{"formula": "α-cristobalite SiO2(101) with 4.9 single silanols per nm²", "case": "C atom (in C7H12HfNO2; bonded to 3 H and N; one of 2 alike) of the adsorbed product of the step O-Hf(C5H5)(NMe2)2* + H2O2 → O-Hf(C5H5)(NMe2)(OOH)* + HNMe2 (earlier: HfCp(NMe2)3 binds at O-H and loses NMe2 as HNMe2), coverage 0.61 per nm²", "xc": "r²SCAN ΔSCF on r²SCAN+rVV10 geometries", "remark": "its lab check passed, but had no case like this; the product may have lower forms", "C 1s binding energy (referenced to the vacuum level of the adsorbate-free surface, calibrated to one measured line) [eV]": 290.75}
{"formula": "Ru(0001)-(2×2) with 0.25 ML of O in hcp sites", "case": "C atom (bonded to 3 H and C) of intact adsorbed HexSH, coverage 0.99 per nm²", "xc": "PBEsol ΔSCF on r²SCAN+rVV10 geometries", "remark": "its lab check passed, but had no case like this", "binding energy Eb of the carbon 1s level with respect to the Fermi energy after calibration to one experimental line [eV]": 284.12}
{"formula": "clean Mo(110)", "case": "C atom (in C8H10O2Ru; bonded to 3 H and C; one of 2 alike) of the adsorbed product of the step Ru(dmbd)(CO)3 → Ru(dmbd)(CO)2* + CO* (dmbd = 2,3-dimethylbutadiene), coverage 0.89 per nm²", "xc": "PBEsol ΔSCF on r²SCAN+rVV10 geometries", "remark": "its lab check passed, but had no case like this; the product may have lower forms; a charge-transfer final state, so the main line may lie higher", "binding energy Eb of the carbon 1s level with respect to the Fermi energy after calibration to one experimental line [eV]": 284.82}
{"formula": "Si(100)-(2×1) with the dangling bond of every dimer atom saturated by one Cl", "case": "C atom (in C6H10; bonded to 2 H and 2 C; one of 2 alike) of reacted 3-hexyne (turned into C6H10Cl (with Cl from the slab, on Si)), coverage 0.85 per nm²", "xc": "r²SCAN ΔSCF on r²SCAN+rVV10 geometries", "remark": "other products may be lower", "C 1s binding energy (referenced to the vacuum level of the adsorbate-free surface, calibrated to one measured line) [eV]": 290.06}
{"formula": "bare monoclinic HfO2(-111)", "case": "C atom (bonded to 3 H and C) of intact adsorbed acetic acid, coverage 0.76 per nm²", "xc": "PBEsol ΔSCF on r²SCAN+rVV10 geometries", "remark": "its lab check passed, but had no case like this; at best metastable, as a reacted form is lower", "C 1s binding energy (referenced to the vacuum level of the adsorbate-free surface, calibrated to one measured line) [eV]": 290.07}
{"formula": "hydroxylated α-Al₂O₃ (0001) facet with bridge-bonded OH at a surface concentration of 15.3/nm²", "case": "C atom (in C6H16HfN2; bonded to 3 H and N; one of 2 alike) of the adsorbed product of the step O-H* + O-Hf(NEtMe)3* → (O)2Hf(NEtMe)2* + HNEtMe (earlier: Hf(NEtMe)4 binds at O-H and loses NEtMe as HNEtMe), coverage 0.73 per nm²", "xc": "r²SCAN ΔSCF on r²SCAN+rVV10 geometries", "remark": "its lab check passed, but had no case like this; the product may have lower forms", "C 1s binding energy (referenced to the vacuum level of the adsorbate-free surface, calibrated to one measured line) [eV]": 289.65}
{"formula": "clean Ir(111)", "case": "C atom (bonded to 3 H and C; C-C 1.52 Å; 2.9 Å above the adsorbate-free surface's top heavy atom) of intact adsorbed AlEt3, coverage 0.98 per nm²", "xc": "r²SCAN ΔSCF on r²SCAN+rVV10 geometries", "remark": "its lab check passed, but had no case like this; partly dissociated, with a bond stretched by over 18%", "binding energy Eb of the carbon 1s level with respect to the Fermi energy after calibration to one experimental line [eV]": 284.03}